With PBEsol (partly with r2SCAN force constants) + T-matrix and Boltzmann transport, we obtain for interstitial Zn in c-BN (charge-neutral) (remark: the same calculation in r2SCAN missed its lab check; from a small supercell, whose images affect the defect strongly) a defect concentration nd that lowers κL by 10% at 300 K of 1.4e+18 cm^-3 and a defect concentration nd that lowers κL by 50% at 300 K of 2.3e+19 cm^-3.